When a vacancy of O in HfO2 [Pca21] (on the O site with 4 Hf neighbours at a mean 2.18 Å, net spin 1 μB at charge -1 and 0 μB at charge -2) is calculated with DFT-HSE06 (remark: such values missed their lab check), the free-to-bound emission linewidth at 0 K (hole capture in charge state -2) is 0.46 eV.